Simulation summary

Crystal	Space group	Method	Result
Cs2SnF4	Fmm2	r2SCAN	ΔE_f -2.72 eV atom⁻¹
AcTe3	#63	r²SCAN+D4	net spin moment 0.00 Bohr magnetons per atom
HgMgTe2	#160	r²SCAN+rVV10	bulk modulus B 41 GPa
CoGaPt2	#139	r2SCAN	theoretical density 15.44 g/cm3; ΔE vs. competing phases 2 meV atom⁻¹; cohesion energy 5.18 eV atom⁻¹; electronic density of states at the Fermi level N(E_F) 0.25 per eV per atom